Computed values

benitoite-type BaSi4O9, manganese substitutional on silicon (6-fold site), sublattice concentration 1/8 by r2SCAN -> a 6.546 Å, unit-cell parameter c 9.506 Å, mean dopant–neighbour distance over the 6 closest atoms 1.880 Å, relative variation of the volume per atom 2.474 %
IrCoNi4Al6 (Fmm2, orthorhombic), gallium substitutional on aluminum (next to 6 Al, 2 Co, 2 Ir and 4 Ni), sublattice concentration 1/12 by r2SCAN -> a 5.706 Å, unit cell dimension b 5.708 Å, unit-cell parameter c 17.73 Å, mean dopant–neighbour distance over the 14 closest atoms 2.680 Å, relative variation of the volume per atom 0.177 %
Ba2HfFeO6 (Fm-3m, cubic) by PBEsol -> a 7.963 Å
MgCdZn2Te4 (R3m, rhombohedral) by r2SCAN -> a 4.454 Å, unit-cell parameter c 43.99 Å
K2AuBr4 (P4/mmm, tetragonal), calcium substitutional on potassium, sublattice concentration 1/8 by r2SCAN -> a 7.495 Å, unit-cell parameter c 4.182 Å, mean dopant–neighbour distance over the 8 closest atoms 3.120 Å, relative variation of the volume per atom -2.226 %
La2OS2 (Ibam) by r2SCAN -> a 6.512 Å, unit cell dimension b 11.69 Å, unit-cell parameter c 5.937 Å
FrNa2SbS4 (I-42m, tetragonal), tin substitutional on antimony, sublattice concentration 1/4 by r2SCAN -> a 7.352 Å, unit-cell parameter c 9.169 Å, mean dopant–neighbour distance over the 4 closest atoms 2.394 Å, relative variation of the volume per atom 0.304 %
Ti3Ta2NbRu6 (P4mm, tetragonal), molybdenum substitutional on tantalum (site 2 of 2), sublattice concentration 1/4 by r2SCAN -> a 4.330 Å, unit-cell parameter c 9.585 Å, mean dopant–neighbour distance over the 8 closest atoms 2.759 Å, relative variation of the volume per atom -0.597 %
Ba3NiO4 (R-3c, rhombohedral), titanium substitutional on nickel, sublattice concentration 1/4 by r2SCAN -> a 7.867 Å, unit-cell parameter c 16.72 Å, mean dopant–neighbour distance over the 3 closest atoms 1.797 Å, relative variation of the volume per atom 1.333 %
Sr2CdO3 (Immm, orthorhombic) by r2SCAN -> a 3.536 Å, unit cell dimension b 5.059 Å, unit-cell parameter c 10.51 Å
Zr3S (Cmcm), P substituting for S, 1 in 6 by r2SCAN -> a 3.646 Å, unit cell dimension b 10.22 Å, unit-cell parameter c 8.440 Å, mean dopant–neighbour distance over the 9 closest atoms 2.769 Å, relative variation of the volume per atom 0.446 %
InAlPAs (Cm, monoclinic) by HSE06 -> a 13.54 Å, unit cell dimension b 4.085 Å, unit-cell parameter c 7.079 Å, mass density 4.265 g/cm3, mean nearest-neighbour distance 2.437 Å, lattice angle β of the conventional cell 99.97 deg
Ta2Nb2CN3 (P-3m1) by r2SCAN -> a 3.114 Å, unit-cell parameter c 10.52 Å, mass density 11.32 g/cm3, mean nearest-neighbour distance 2.180 Å, closest atom–atom distance 2.159 Å
CaYAu2Ga4 (Amm2) by r2SCAN -> a 6.637 Å, unit cell dimension b 4.497 Å, unit-cell parameter c 10.29 Å
Fe3Ge (Pm-3m, cubic) by PBEsol -> a 3.583 Å [experimental value: a = 3.66 Å (cubic L1_2 (ε1))]
YNiP2 (I-4m2, tetragonal), arsenic substitutional on phosphorus, sublattice concentration 1/18 by r2SCAN -> a 3.818 Å, unit-cell parameter c 9.157 Å, mean dopant–neighbour distance over the 3 closest atoms 2.339 Å, relative variation of the volume per atom 0.706 %